First-principles data

[DFT (r2SCAN)] Sc2ON [P4/mmm]: atomic volume = 11.1 Å³/atom
[DFT (r2SCAN)] dizirconium carbide [P4_2/mnm], (210) slab: work function φ = 3.46 eV
[DFT (r2SCAN)] BaMgMo3O8 [P6_3mc], (10-11) slab (remark: may be polar): E_surf = 1.20 J m-2
[DFT (r2SCAN)] PbRe4O12 [Im-3m]: ρ_calc = 8.60 g/cm^3, E_hull (compound itself excluded from the hull) = 45 meV per atom, E_coh = 5.61 eV per atom, electronic density of states at the Fermi level N(EF) = 0.23 per eV per atom